DFT results

formula & system & method & remark & ¹⁷O C_Q [MHz] \\
\hline
low-density amorphous structure of InGaZnO4 at 5.24 grams per cubic centimetre & O atom (bonded to 2 Ga and 1 Zn at 1.81 to 1.96 Å), pristine structure from quench run 6 & HSE06 on r2SCAN geometries & such values missed their lab check; a learned potential made the glass & 5.70 \\